the reaction Al(CH2CHCH2)I* → AlI* + CH2CHCH2* on Al-terminated Ni2Al3(10-11) was studied in rev-vdW-DF2, where its Al-C distance in the transition state (breaking bond) equals 3.06 Å, its magnitude of the transition state's imaginary frequency (rigid slab) equals 31 cm-1 and its zero-point correction to the forward barrier equals 0.01 eV.